Crystal; Symmetry; System; Method; Remark; ω_max(Γ) [cm⁻¹]
Y2PtZn; P4/mmm; +1% biaxial strain in the (001) plane, other dimensions held; GGA-PBEsol; without LO-TO splitting; 186
LuIn2AlO6; #146; -; SevenNet-l3i5 (machine-learned potential); without LO-TO splitting; 619